RbMnO6I (P312), neutral H interstitial, 27-atom cell by HSE06 → theoretical largest eigenvalue gap in the neighborhood of the Fermi level 2.124 eV, theoretical gap between the highest occupied and lowest unoccupied levels 1.371 eV, net magnetic moment of the simulation cell (spin only) 8 μB, highest spin moment of any atom 2.867 μB
Ga3Al2N3P2 (R3m, no. 160) by LDA → DOS near EF (about ±0.2 eV) 0.077 states/eV per atom
PdZrAs2 (P4/nmm) by optB88-vdW → DOS near EF (about ±0.2 eV) 0.584 states/eV per atom
CmPd3 (Pm-3m, no. 221), neutral vacant Pd site, 32-atom cell, Cm-rich by r2SCAN → E_f 0.33 eV
GaAl3P2As2 (Amm2) by HSE06 → bulk modulus B0 82 GPa
HfIrRhSn (I-4m2) by r2SCAN+SOC → ΔEf -0.77 eV/atom
wolframite-type ScNbO4 (P2/c), Ba substituting for Sc, 1 in 4 by HSE06 → a-axis lattice constant 4.889 Å, cell length b 5.834 Å, unit-cell edge length c 5.272 Å, average distance from the dopant site to its 6 nearest neighbors 2.599 Å, ΔV_atom/V_atom 8.028 %
intermetallic LaPdAuAg (R3m, no. 160), (11-20) surface plane, 6.9 Å film by r2SCAN → WF 3.79 eV
Zr3C (zirconium carbide) (R-3m, no. 166), (11-20) surface plane, 9.7 Å film by GAM (remark: doubtful: it includes the strain energy of another functional's geometry) → γ_surf 2.26 J/m^2
intermetallic Mg3La4Ag (P4/mmm, no. 123), neutral vacant La site (8-fold site), 32-atom cell, from the pure elements by optPBE-vdW (remark: doubtful: it includes the strain energy of another functional's geometry) → E_f 1.55 eV
K4NaAt5 (R-3m) by PBEsol → Debye temperature from elastic constants 103.7 K
Sc2Rh6B (Fm-3m), (111) surface, 18.3 Å film by r2SCAN → γ_surf 2.28 J/m^2